DFT results

| compound | system | method | remark | initial-state chemical shift of the Zn 1s binding energy from its mean in the defect-free film [eV] | initial-state ΔBE(Zn 1s) vs. the same atom without the defect [eV] |
|---|---|---|---|---|---|
| a-InGaZnO (In:Ga:Zn = 1:3:6) | Zn atom (bonded to 4 O; 3.19 Å from the defect) at interstitial H (charge -1; as H on metal; nearest metals Zn at 1.6 Å, Zn at 1.7 Å, Zn at 2.9 Å, Zn at 3.1 Å and Zn at 3.2 Å) | DFT-r2SCAN | not checked against measurements; a learned potential made the glass; usually not the lowest form at this charge; includes a lasting rearrangement of the glass; without the cell's charged background, about 0.2 eV higher per unit of positive charge; with the core hole its sign may differ | 0.17 | 0.10 |
| In-Zn-O in the amorphous phase (In:Zn at. ratio 1:2) | Zn atom (bonded to 4 O; 3.72 Å from the defect) at interstitial H (charge -1; as H on metal; nearest metals Zn at 1.6 Å, Zn at 1.9 Å, In at 2.2 Å, Zn at 3.0 Å and In at 3.4 Å) | DFT-r2SCAN | not checked against measurements; a learned potential made the glass; usually not the lowest form at this charge; without the cell's charged background, about 0.2 eV higher per unit of positive charge; with the core hole its sign may differ | -0.04 | 0.04 |